DFT results

At the optB88-vdW//rev-vdW-DF2 level, the reaction Ru(dmpd)2(g) + 9 H2(g) → Ru(s) + 4 C2H4(g) + 6 CH4(g) (dmpd: 2,4-dimethylpentadienyl) (remark: this method missed its lab check, putting depositions too far uphill) shows an electronic reaction energy ΔE$_r$ of -4.69 eV, a thermodynamic driving force as ΔG of reaction at 200 °C, each gas at 1 bar of -4.76 eV, a thermodynamic driving force as ΔG of reaction at 300 °C, each gas at 1 bar of -5.01 eV and a thermodynamic driving force as ΔG of reaction at 400 °C, each gas at 1 bar of -5.21 eV.